A free-standing 0.59 nm diameter [111] nanowire of Mo3Si in Pm-3n (16 atoms per repeat, as Mo12Si4, 300 K, current along the wire) was studied in r2SCAN (remark: not checked against measurements; magnetic here, unlike the bulk, perhaps spuriously; functionals differ widely on its moments), where its ballistic conductance at E − E_F = -0.2 eV equals 0.709 G₀, its ballistic conductance at E − E_F = -0.1 eV equals 0.206 G₀, its ballistic conductance at E − E_F = +0.1 eV equals 0.302 G₀ and its ballistic conductance at E − E_F = +0.2 eV equals 1.35 G₀. wurtzite AlN with Zn on 16.7% of the cation sites and Hf on 16.7% of the cation sites ((0001) film at +2% biaxial strain, one quasi-random Al32Zn8Hf8N48 cell, uniform polarization reversal through the layered hexagonal structure) was studied in r2SCAN+rVV10, where its transition-state cell volume normalized per cation site equals 20.92 Å³, its axial ratio c/a of the saddle-point configuration equals 1.372 and its calculated band gap (at the transition state) equals 1.1 eV. Within HSE06, the (N_As + O_As) complex in gallium(III) arsenide (charge 0, spin 1/2, about Cs symmetry, nucleus: O with 3 Ga at 1.99 to 2.00 Å, part of the defect, 3.26 Å from the atom with the most spin) (remark: this charge is never the stable one) is found to have a ¹⁷O Fermi contact term of -53.2 MHz, a ¹⁷O dipolar hyperfine coupling T (A∥ = a_iso + 2T) of -4.33 MHz, a ¹⁷O C_Q of 7.27 MHz, an asymmetry parameter of the electric-field-gradient (EFG) tensor of 0.03, a Voronoi atomic spin population ρ of 0.055 electrons and a N_s↑ − N_s↓ in the atom's PAW sphere of 0.006 electrons. Within HSE06, Ge on Si's site next to interstitial Fe in diamond cubic Si in Fd-3m (net spin 3 μB at charge +1 and 2 μB at charge 0) (remark: the pair isn't bound at some charges) is found to have a configuration-coordinate difference ΔQ between the q = +1 and q = 0 equilibrium geometries of 1.09 amu^½ Å and a largest atomic displacement between the +1 and 0 charge states of 0.10 angstrom. Within HSE06 on r2SCAN geometries, an O atom (bonded to 1 Ga and 3 Zn at 1.89 to 2.06 Å) in a-InGaZnO (In:Ga:Zn = 1:3:2) (melt-quench model no. 8, without defects) (remark: such values missed their lab check; a learned potential made the glass) is found to have a ¹⁷O quadrupolar coupling constant C_Q of -2.98 MHz. Ti–O bond cleavage in Ti(OH)3-OTi(OH)3 (a cluster model of TiO2) by HF in aqueous solution (extra explicit waters: 3, etchant: 1 M, path: new group binds to the metal first) was studied in ωB97M-V/SMD//B3LYP-D4 (remark: this method missed its lab check; the metal has fewer neighbors than in many solids, so may react far more easily than its film; the metal may hold too few waters; ωB97M-V's barriers on metals are below measured ones; forms with a further bridge, which can be much lower, were left out), where its log10 of the pseudo-first-order Eyring rate constant per bond in s⁻¹ at 25 °C and 1 mol/L etchant equals 5.0. A C atom (bonded to 2 H, O and C) of intact adsorbed EtOH on amorphous Si3N4 with surface densities of 4.3 F per nm² and 4.3 NH per nm² (θ = 0.86 nm⁻²) was studied in r2SCAN ΔSCF on r2SCAN+rVV10 geometries (remark: not checked against measurements; one small patch, and a learned potential made the glass; the surface is metastable, as it has a lower form), where its C 1s core-level shift (CLS) vs. gas-phase EtOH C bonded to 2 H, O and C equals -0.13 eV, its initial-state part of the C 1s shift (relative to C bonded to 2 H, O and C in gaseous EtOH) equals 1.16 eV and its final-state (screening) part of the C 1s shift (relative to C bonded to 2 H, O and C in gaseous EtOH) equals -1.29 eV. The band of the bend of OH bonded to two Hf (the highest in wavenumber of 6 such; one mode per cell) on amorphous HfO2 surface carrying 6.7 × 10¹⁴ OH/cm² (in-plane cell area of 1.2 nm²) was studied in rev-vdW-DF2 (remark: not checked against measurements; one small patch, and a learned potential made the glass), where its infrared intensity I_⊥ (per cell, field perpendicular to the surface plane) equals 3.2 km/mol. a C dangling bond (backed by three C) near the interface of SiO2 on diamond(111) (0.9 Å into the diamond from interface 1) was studied in HSE06 (remark: one site in one model; this method failed its lab check on Si and SiC), where its Hubbard U of the defect level, U_eff, with q = 0 as the middle charge state equals 3.24 eV. Within optB88-vdW//rev-vdW-DF2, the elementary step WOCl4* → WOCl3* + Cl* on the Si termination of tetragonal WSi2(112) at 12.1 nm⁻² O precoverage (in-plane cell area 1.24 nm²) (remark: the same calculation in rev-vdW-DF2 missed its lab check on clean surfaces' barriers; the barrier may be far too high, as the path may not begin at the reactant's lowest pose; the surface itself rearranges; the layer rearranges into a higher form than its reference, and a lower one may exist; may include a further rebuilding of the surface; a lower path, on which other bonds change too, may exist) is found to have a transition-state energy relative to the gas-phase reactant of 0.10 eV. Within RPBE, a single Fe adatom on Ru(0001), with a quarter layer of O in hcp hollows (2×2) (reactive adsorption included) (remark: the same calculation in r2SCAN+rVV10 missed its lab check; it reacts with the surface, and a lower structure may well be missing) is found to have an E_bind vs. free atom (> 0 if bound) of 2.96 eV. Ru diffusion along the Σ5(210)[001] STGB in fcc Ir was studied in r2SCAN (remark: this method missed its lab check; not relaxed in its magnetic state), where its activation energy in the easiest direction minus the bulk value equals -1.61 eV and its difference between grain-boundary and bulk activation energies plus segregation energy (lowest-barrier direction) equals -1.63 eV. P on C's site at the threading edge (a-type) dislocation in hexagonal silicon carbide in P6_3mc (4H polytype, b = 1/3⟨11-20⟩, line direction [0001], slip plane (1-100), lowest-energy core found, defect spacing 10.1 Å along the line) was studied in r2SCAN (remark: this method missed its lab check in Si; may not be converged with the cell's size; a better reconstructed core would probably bind less), where its binding energy to the dislocation (positive = attractive) for a mid-gap Fermi level, charge state 0 at the core and +1 in the bulk equals 4.02 eV and its dislocation binding energy of the defect with charge +1, positive if attractive equals 3.61 eV. The ligand transfer F* + In(CH3)3 → CH3* + InF(CH3)2, which hands CH3 to a top Zr atom (originally bonded to 6 F) on β-ZrF4(-111) (1.80 nm² cell) was studied in HSE06-D3(BJ)//r2SCAN+rVV10 (remark: not checked against measurements), where its reaction energy from the separated reactants to the separated products equals 1.16 eV, its reaction energy before product desorption, relative to the separated reactants equals -0.90 eV and its product desorption energy equals 2.06 eV. Within PBEsol on r2SCAN geometries, V_Al⁰ in tetragonal Ru2Al3 in I4/mmm (remark: not checked against measurements) is found to have a formation energy referenced to bulk Al of 3.15 eV. Within r2SCAN+rVV10, a Cl atom (in AlCl2; bonded to Al, and to Cu of the surface) of the adsorbed product of the step AlCl3 → AlCl2* + Cl* on bare Cu(111) (coverage 1.14 per nm²) (remark: the product may have lower forms) is found to have a length of the Cl–Al bond of 2.18 angstrom, a distance from adsorbate Cl to the bonded surface Cu atom of 2.59 angstrom and a height relative to the topmost heavy atom of the surface before adsorption of 2.7 angstrom. Within r2SCAN, interstitial tungsten (W_i) diffusion in α-beryllia (path: the lowest for long-range travel within one plane, charge +2) (remark: a rival form or path lies close; the supercell may bias an open shell's anisotropy; not checked against measurements) is found to have a minimum eigenvalue of ΔP_ij = P_ij(saddle) − ⟨P_ij(ground state)⟩, averaged over orientations, P being the elastic dipole tensor (positive for expansion) of -6.9 eV, a middle principal value of the elastic dipole difference between the transition state and the orientational average of the ground state, positive for expansion of 1.4 eV and a largest principal value of the saddle-point elastic dipole tensor relative to the orientationally averaged ground-state dipole tensor (positive for lattice expansion) of 17.0 eV. Within r2SCAN, the (Te_As + V_In) complex in CuAu-type InGaAs2 (ordered alloy, lowest-energy configuration for each charge state) (remark: not checked against measurements) is found to have a relaxation volume at charge -1, Fermi level at the top of the valence band of -15.8 Å³, a relaxation volume at charge -1, Fermi level at the bottom of the conduction band of -31.2 Å³, a strain derivative of the defect formation energy, dE_f/dε, for biaxial tension in the (001) plane, q = -1, E_F at the VBM of 157 meV/%, a formation energy change per unit tensile strain under uniaxial stress along [100] (tetragonal axes), lowest value over orientations, q = -1, E_F at the valence band maximum of 45 meV/% and a formation energy change per unit tensile strain under uniaxial stress along [100] (tetragonal axes), highest value over orientations, q = -1, E_F at the valence band maximum of 110 meV/%. O-vacancy defect near the interface of an amorphous HfO2 film on amorphous InGaZn4O7 (2.7 Å deep in a-InGaZn4O7, measured from interface 1) was studied in HISS (remark: one site in one model; one charge is only metastable; includes a wider rearrangement of the stack; an unsure charge correction; a lower structure may be missing; the same calculation in HSE06 missed its lab check), where its +2/+1 CTL referenced to the VBM of amorphous InGaZn4O7 equals 4.97 eV. Cl-doped 2H-MoS2 (P63/mmc, 6.25% of S sites substituted, 2.3×10²¹ cm⁻³) (3D bulk layered phase, charge-neutral ordered dopants, undoped r2SCAN+rVV10 cell, 3m dopant site, no spin-orbit) was studied in TASK on r2SCAN+rVV10 geometries (remark: not checked against measurements; another form is close in energy, and other methods may prefer it; its carriers are neither clearly free nor bound), where its total spin moment per impurity equals 0.82 μ_B, its spin magnetic moment at the Cl site equals 0.05 μ_B and its spin moment on the atoms adjacent to Cl equals 0.89 μ_B. Ir on Zr's site in monoclinic ZrO2 in P21/c (net spin 3 μB at charge +2 and 2 μB at charge +1) was studied in HISS (remark: the spin is unsure; such values missed their lab check), where its FWHM at 0 K of the luminescence from electron capture by a centre of charge +2 equals 0.56 eV. Within harmonic transition-state theory on r2SCAN+rVV10//rev-vdW-DF2, the surface reaction PtF6(ads) + B(ads) → PtF5(ads) + BF(ads) on Pt(111) (remark: the same calculation in rev-vdW-DF2 missed its lab check on barriers) is found to have a log₁₀(k_1/s⁻¹), forward step, per site with θ = 1 for each adsorbed reactant, T = 200 °C of 7.3, a log₁₀(k_1/s⁻¹), forward step, per site with θ = 1 for each adsorbed reactant, T = 300 °C of 8.2, a log₁₀(k_1/s⁻¹), forward step, per site with θ = 1 for each adsorbed reactant, T = 400 °C of 8.9 and a log10(k_rev/s⁻¹) at 300 °C, per site at unit coverages of -18.3. Within HSE06 on r2SCAN geometries, an O atom (bonded to 2 In and 2 Zn; 3.18 Å from the defect) at interstitial H (charge -1; as H on metal; nearest metals Zn at 1.6 Å, Zn at 1.7 Å, In at 3.3 Å, Zn at 3.5 Å and In at 3.6 Å) in amorphous In-Zn-O with In:Zn = 1:1 (remark: such values missed their lab check; a learned potential made the glass; usually not the lowest form at this charge) is found to have a ¹⁷O quadrupolar coupling constant C_Q of 1.36 MHz. Within RPBE, a Si dangling bond, Si_3 backbonds, near the SiO2/Si0.75Ge0.25(001) interface with Si0.75Ge0.25 pseudomorphic to Si (0.8 Å into the Si0.75Ge0.25 from interface 2, total charge 0, reaction: Si-F → bare Si + F in a nearby bond) (remark: one path at one site in one model; the bonds that change differ from those named; not checked against measurements) is found to have a forward energy barrier of 2.23 eV. Within r2SCAN, S_i in cubic yttria (at the energy minimum of the migration path) (remark: not checked against measurements) is found to have a lowest principal value of the defect elastic dipole, q = +2, Fermi energy at the valence-band maximum (expansion positive) of 7.6 eV, an intermediate principal double-force moment of the defect (elastic dipole, positive = expansive), charge +2, Fermi level at the top of the valence band of 17.2 eV and a P_1 in the +2 charge state for E_F = E_v (elastic dipole principal values ordered P_1 ≥ P_2 ≥ P_3, positive for dilatation of the crystal) of 18.6 eV. Within r2SCAN, an O atom (bonded to 2 In and 2 Zn; 3.60 Å from the defect) at an O vacancy holding one H (charge -1; as H on metal; the missing O was bonded to 3 In and 1 Zn; nearest metals In at 2.1 Å, In at 2.1 Å, In at 2.4 Å, Zn at 2.4 Å and Zn at 3.0 Å) in a-InGaZnO4 (remark: not checked against measurements; a learned potential made the glass; it may ionize in a larger cell; metals trap two of the electrons, and in HSE06 such forms are almost never as stable as charge +1; without the cell's charged background, about 0.2 eV higher per unit of positive charge; with the core hole its sign may differ) is found to have an initial-state contribution to the O 1s binding energy shift from the average over O atoms in the defect-free film of 0.08 eV and an initial-state ΔBE(O 1s) vs. the same atom without the defect of -0.03 eV. Within r2SCAN, an O atom (bonded to 1 Ga and 2 Zn; 3.17 Å from the defect) at an O vacancy (charge +2; the missing O was bonded to 2 In, 1 Ga and 1 Zn; nearest metals In at 2.3 Å, Zn at 2.5 Å, Ga at 2.8 Å, In at 2.8 Å and Ga at 3.0 Å) in a-InGaZnO (In:Ga:Zn = 1:1:2) (remark: such values missed their lab check; a learned potential made the glass; the sign means little, as η is near 1) is found to have a ¹⁷O quadrupolar coupling constant C_Q of -4.89 MHz and an EFG tensor asymmetry of 0.93. Within HSE06 ΔSCF, a Ga atom (bonded to 4 N at 1.94 to 1.96 Å; 3.4 Å from the defect's centre; 1.6 Å into the GaN from the interface at the N face (000-1) of GaN) at interstitial H (charge +1; 2.8 Å into the GaN from the interface at the N face (000-1) of GaN) in a stack of commensurately strained Al0.25Ga0.75N on (0001) GaN (remark: atoms' shifts narrowly missed their lab check; one small model of the interface; the alloy is an ordered stand-in) is found to have a Ga 2p BE shift vs. the same atom without the defect of 0.37 eV. Within r2SCAN+rVV10, the band of the bend of OH bonded to Ti (mixed with the Ti-O stretch of OH bonded to Ti; the 4th highest in wavenumber of 4 such; one mode per cell) on hydroxylated anatase TiO2(001), with 4.7 terminal OH per nm² (in-plane cell area of 1.3 nm²) (remark: not checked against measurements; the real surface's full reconstruction is left out; less sure, as it couples to atoms that were held) is found to have an infrared intensity I_⊥ (per cell, field perpendicular to the surface plane) of 1.2 km/mol. Within rev-vdW-DF2 on r2SCAN+rVV10 geometries, one N atom on free-standing graphene with a six-atom hole (one ring) whose 6 rim atoms are replaced by O (remark: r2SCAN+rVV10 missed the one such barrier measured; bonds of the sheet break open; only between two bound sites, not for getting free; leaving the opening costs more; partly strain, at r2SCAN+rVV10's lattice constant) is found to have a permeation barrier across the sheet relative to the landing site of 0.39 eV and a crossing barrier through the membrane from the deepest minimum of 1.39 eV. The reaction Si-H + H2 → Si-H + H2 of one molecule with one Si-H bond in hydrogenated amorphous silicon carbonitride (SiCN:H) with 21% H (modelled as Si46N32C26H28) (mean over 3 typical bonds) was studied in r2SCAN+rVV10 (remark: this method missed its lab check on reaction energies; the glass is a bond-switching model; this glass's gap and easiest reactions may be those of defects; an exchange, so it measures only a rearrangement of the glass), where its net reaction energy (zero at infinitely separated molecule and glass, byproduct evolved as free gas, exothermic negative) equals 0.00 eV. Within B3LYP-D4/C-PCM, the third intermediate in the aqueous cleavage of the Si-N bond of SiF3-NHSi(CH3)3 (a cluster model of SiCN) by HF (3 further explicit waters, etchant at 1 mol/L, associative path; at this point: adduct) is found to have a r(Si–N_leaving) of 1.931 angstrom, a length of the new Si-O bond of 1.882 angstrom and an angle θ between the newly formed bond and the bond to the leaving group (LG) of 87 deg.